First-principles data

formula; space group; system; theory; result; experiment
Sc8O7; P4_332; -; r2SCAN; E_form -2.92 eV atom⁻¹; -
CdI2-type vanadous chloride; -; -; HSE06+D3; E_form -1.86 eV atom⁻¹; formation enthalpy = -452 kJ/mol (298 K)
MnNbTe; F-43m; -; r²SCAN+rVV10; E_form -0.12 eV atom⁻¹; -
half-Heusler TaCoSn; F-43m; temperature: 900, bands: hse06, carriers: holes, doping: 19; strained cells' stresses (r²SCAN); longitudinal modulus used as AMSET input 307 GPa; -
Rb3Po4O12; Im-3m; -; r2SCAN; "Allen-Dynes logarithmic average frequency ωln calculated with the r2SCAN functional 40.8 meV; defect-free London length λL with the r2SCAN functional 66 nm; ξ_clean (r²SCAN) 53 nm; spread of SC gap Δ(k) over the FS, r2SCAN 15 %; r2SCAN product λ⟨ω²⟩ of EPC constant and mean square phonon frequency 1425 meV²"; -
KTlRe2O8; P-1; -; r2SCAN; "volumetric mass density 5.84 g cm⁻³; energy relative to competing phases 1 meV per atom; cohesive energy of the solid 5.25 eV atom⁻¹"; -
Hg3SeS2; C2; -; r2SCAN; E_form -0.24 eV atom⁻¹; -
Ni4Pd5; I4/mmm; -; r2SCAN; "maximum on-site magnetic moment 0.99 Bohr magnetons; magnetization 0.49 T; absolute value of the spin polarization at EF 80 %; lowest energy among non-FM spin configurations, referenced to FM 62 meV per magnetic atom"; -
PdZn3; I4/mmm; -; r2SCAN; E_form -0.38 eV atom⁻¹; -
Rb2TlP7; P1; (120) surface plane; r²SCAN+rVV10; γ_surf 0.27 J/m2; -
LiBiS2; Pnma; (001) surface; r2SCAN; γ_surf 0.25 J/m2; -
LiMoOsIr; F-43m; -; HSE06, intrinsic part, bands filled at 300 K; "intrinsic spin Hall conductivity calculated with HSE06 402 ħ/e S/cm; SHC for spin along the spin-current direction (HSE06) 0 ħ/e S/cm"; -